We ran r2SCAN on B(i) diffusion in ordered zinc-blende GeSi (q=-1) and found that its migration barrier (in all three dimensions) is 0.59 eV.